DFT results

With SCAN, we obtain for Sc substituting for Mg (site 2 of 2) in MgBiO3 (R3) (1 in 8) (remark: doubtful: it includes the strain energy of another functional's geometry) an energy of substitution of -2.7 eV.
With DFT (LDA), we obtain for an atomically thin sheet of PbAt2 (P63mc) (1 layer) an electron affinity χ of 4.2 eV.
With DFT-PBEsol, we obtain for the (010) intermetallic La3Co2Ni4 surface (C2/m) (4.0 Å film) a magnetic moment per atom of 0.3 μB per atom.
Calculations on the (10-10) surface of Nb2Co3Sn (P63/mmc) (4.3 Å film) with PBEsol+SOC (remark: doubtful) yield a work function φ of 4.4 eV.
Calculations on intermetallic Fe7Ni2 (P-3m1) with PET-OMat-S (machine-learned potential) yield a mean atomic volume of 12 Å³ per atom.
Calculations on InAgCu6Ni4Sn4 (C2/m) with OFR2 (remark: doubtful: it includes the strain energy of another functional's geometry) yield a heat of formation of 0.0 eV/atom.
With DFT-HSE06, we obtain for the (100) surface plane of barium calcium antimonide (BaCaSb) (P4/nmm) (12.3 Å film) a computed bandgap energy of 0.0 eV.
With PET-OMat-S (machine-learned potential), we obtain for the (10-10) intermetallic MoPt5 surface (P-62m) (4.1 Å film) a surface energy per unit area of 2.0 J/m².
Calculations on the (010) surface of Mg2AgInS4 (Cm) (4.1 Å film) with DFT-HSE06 yield a valence band maximum below the vacuum level of 6.6 eV.
Calculations on Ga2SiGeO6 (P31m) with SCAN+rVV10 yield an electron effective mass of 0.33 m0.
Calculations on intermetallic Fe2NiGa (P4/mmm) with PBEsol+DMFT yield a max. long-lived d moment (PM state) of 1.856 μ_B and a largest instantaneous d-electron local moment of 2.355 μ_B.
Calculations on palladium substituting for zinc in pyrite-type zinc dioxide (1 in 16) with DFT-r2SCAN yield a net spin magnetic moment per cell of 2 μ_B and a largest single-site spin moment (m_max) of 1.284 μ_B.
With DFT-r2SCAN, we obtain for an atomically thin sheet of tin hafnium selenide (SnHfSe3) (P21/m) (1 layer) a valence band maximum below the vacuum level of 5.2 eV.
With DFT (LDA), we obtain for ScInGaAlAs4 (Pm) (remark: doubtful: it includes the strain energy of another functional's geometry) a heat of formation of -0.4 eV/atom.
With PET-OMAD-S (machine-learned potential), we obtain for the (11-20) surface plane of sodium lanthanum chloride (Na3LaCl6) (R-3) (10.5 Å film) a surface energy per unit area of 0.2 J/m².
Calculations on platinum substituting for nickel (next to 8 Ni and 4 Si) in vanadium nickel silicide (VNi6Si) (P4/mmm) (16.7% Pt) with DFT-PBEsol (remark: doubtful: the average over energy may be far from the value at the Fermi level itself, and can even change the other way) yield an average DOS within approximately ±0.4 eV of the Fermi level of 0.880 states/eV per atom.
Calculations on tungsten substituting for molybdenum in ZrMo2O8 (zirconium(IV) molybdate) (C2/c) (1 in 8) with DFT-HSE06 (remark: doubtful: the cell isn't fully relaxed) yield a computed maximum gap around the Fermi energy of 4.454 eV and a computed electronic gap between occupied and empty levels of 4.454 eV.
With DFT-r2SCAN, we obtain for the neutral hydrogen vacancy (14-fold site) in europium magnesium hydride (EuMg2H6) (P4/mmm) (36-atom cell) (remark: doubtful) a net spin magnetic moment per cell of 29 μ_B.
Calculations on the neutral zinc vacancy (site 1 of 2) in intermetallic MgAgZn2 (I-4m2) (32-atom cell) with DFT-PBEsol (remark: doubtful) yield an average DOS within approximately ±0.4 eV of the Fermi level of 0.270 states/eV per atom.
With HISS+SOC, we obtain for the (100) surface plane of cadmium tin zinc telluride (CdSnZn2Te4) (I-4) (13.0 Å film) (remark: doubtful: the cells may differ in a second way, such as a distortion that only some of them made, so their differences needn't come from the stated change) a valence band maximum below the vacuum level of 5.5 eV.
Calculations on MgPt5Pd2 (C2/m) with DFT-HSE06 yield an average DOS within approximately ±0.4 eV of the Fermi level of 0.673 states/eV per atom.
With PET-MAD-S 1.6 (machine-learned potential), we obtain for Ti3PN (Cmcm) (remark: without LO-TO splitting) a top zone-centre optical mode of 607 cm-1.
With r2SCAN+SOC, we obtain for the (10-10) Ti3Mo3Ge2Si surface (P-62m) (6.0 Å film) (remark: doubtful: it includes the strain energy of another functional's geometry) a surface energy per unit area of 2.2 J/m².
With rMS-RPBEl, we obtain for Nb substituting for Ti in Ti2CAs (R-3m) (1 in 14) an average DOS within approximately ±0.4 eV of the Fermi level of 0.547 states/eV per atom.